Within r2SCAN+rVV10//rev-vdW-DF2, the reaction CH3OH* → CH3O* + H* on Ru(10-15) precovered with 1.8 (Cp) per nm² (1.69 nm² cell) (remark: the same calculation in rev-vdW-DF2 missed its lab check on clean surfaces' barriers; the clean surface's cell may differ in width) is found to have a transition-state destabilisation relative to the clean surface, both energies referenced to the gas (positive = less stable) of 0.41 eV. the reaction Ir(EtCp)(CO)2* + O* → Ir(EtCp)(CO)* + CO2* on Ir(111) precovered with 7.4 O per nm² (1.61 nm² cell) was studied in rev-vdW-DF2 (remark: this method missed its lab check on clean surfaces' barriers; the clean surface's cell may differ in width; the clean surface's value is doubtful; it binds differently on the clean surface), where its transition-state destabilisation relative to the clean surface, both energies referenced to the gas (positive = less stable) equals 3.46 eV. Within r2SCAN+rVV10//rev-vdW-DF2, the reaction Rh(acac)(cod)* → Rh(CH3C(O)CHC(CH2)O)(cod)* + H* on Rh(211) precovered with 7.9 NH per nm² (1.78 nm² cell, acac: acetylacetonate, cod: 1,5-cyclooctadiene) (remark: the same calculation in rev-vdW-DF2 missed its lab check on clean surfaces' barriers; the clean surface was searched harder than the layer; the slab's lower magnetic state isn't used; it binds differently on the clean surface) is found to have a transition-state destabilisation relative to the clean surface, both energies referenced to the gas (positive = less stable) of 3.36 eV. Within optB88-vdW//rev-vdW-DF2, the reaction MoH2Cp2* → MoH2(Cp)* + (Cp)* on Si-terminated tetragonal MoSi2(112) precovered with 7.3 H per nm² (1.65 nm² cell) (remark: the same calculation in rev-vdW-DF2 missed its lab check on clean surfaces' barriers; the surface itself rearranges; the layer rearranges into a higher form than its reference, and a lower one may exist; DFT didn't follow the whole path; the clean surface's value is doubtful) is found to have a transition-state destabilisation relative to the clean surface, both energies referenced to the gas (positive = less stable) of 1.06 eV. Within rev-vdW-DF2, the reaction Pt(CH3)3(Cp)* → Pt(CH2)(CH3)2(Cp)* + H* on Si-terminated PtSi(011) (axes b < a < c) precovered with 5.7 Cl per nm² (1.58 nm² cell) (remark: this method missed its lab check on clean surfaces' barriers; the surface itself rearranges; the layer rearranges into a higher form than its reference, and a lower one may exist; it binds differently on the clean surface) is found to have a transition-state destabilisation relative to the clean surface, both energies referenced to the gas (positive = less stable) of 2.01 eV. the dissociation of adsorbed SiH2I2 into adsorbed SiHI2 and H on Co/Si-terminated CoSi(100) at a preadsorbed Si coverage of 13.7 nm⁻² (1.17 nm² cell) was studied in RPBE//rev-vdW-DF2 (remark: it binds differently on the clean surface; the clean surface's value is doubtful), where its transition-state destabilisation relative to the clean surface, both energies referenced to the gas (positive = less stable) equals 1.32 eV. the reaction Al(CH3)3* → Al(CH3)2* + CH3* on Al-terminated RuAl(100) precovered with 3.1 (Cp) per nm² (1.61 nm² cell) was studied in optB88-vdW//rev-vdW-DF2 (remark: the same calculation in rev-vdW-DF2 missed its lab check on clean surfaces' barriers; the barrier may be far too high, as the path may not begin at the reactant's lowest pose; it binds differently on the clean surface; the clean surface's cell may differ in width), where its transition-state destabilisation relative to the clean surface, both energies referenced to the gas (positive = less stable) equals 1.41 eV. Within RPBE//rev-vdW-DF2, the reaction NbI5* → NbI4* + I* on Si-terminated NbSi2(10-12) precovered with 6.5 CH3 per nm² (1.53 nm² cell) (remark: the barrier may be far too high, as the path may not begin at the reactant's lowest pose; the surface itself rearranges; the layer rearranges into a higher form than its reference, and a lower one may exist; may include a further rebuilding of the surface; it binds differently on the clean surface) is found to have a transition-state destabilisation relative to the clean surface, both energies referenced to the gas (positive = less stable) of 5.48 eV. Within optB88-vdW//rev-vdW-DF2, the reaction Mo((CH3)3CN)2(N(CH3)2)2* → Mo((CH3)3CN)(N(CH3)2)2* + (CH3)3CN* on Mo(321) precovered with 3.0 N(CH3)2 per nm² (1.67 nm² cell) (remark: the same calculation in rev-vdW-DF2 missed its lab check on clean surfaces' barriers; the saddle has no imaginary mode on a rigid slab; it binds differently on the clean surface; the clean surface's value is doubtful) is found to have a transition-state destabilisation relative to the clean surface, both energies referenced to the gas (positive = less stable) of 5.17 eV. the reaction HI* → H* + I* on Ni/Si-terminated NiSi(111) precovered with 6.0 I per nm² (1.16 nm² cell) was studied in r2SCAN+rVV10//rev-vdW-DF2 (remark: the same calculation in rev-vdW-DF2 missed its lab check on clean surfaces' barriers; the clean surface was searched harder than the layer; the clean surface's value is doubtful), where its transition-state destabilisation relative to the clean surface, both energies referenced to the gas (positive = less stable) equals 0.80 eV. the reaction MoCl5* → MoCl4* + Cl* on Si-terminated Mo3Si(110) precovered with 7.4 Cl per nm² (1.35 nm² cell) was studied in rev-vdW-DF2 (remark: this method missed its lab check on clean surfaces' barriers; the layer rearranges into a higher form than its reference, and a lower one may exist; it binds differently on the clean surface), where its transition-state destabilisation relative to the clean surface, both energies referenced to the gas (positive = less stable) equals 3.39 eV. Within RPBE//rev-vdW-DF2, the SiH3SiH2SiH2–H bond-breaking step Si3H8* → SiH3SiH2SiH2* + H* on Si-terminated CoSi2(111) with 3.4 acac nm⁻² preadsorbed (1.49 nm² cell, acac: acetylacetonate) (remark: the layer has a lower arrangement that the search missed; the clean surface's cell may differ in width; the clean surface's value is doubtful; it binds differently on the clean surface) is found to have a transition-state destabilisation relative to the clean surface, both energies referenced to the gas (positive = less stable) of 2.09 eV.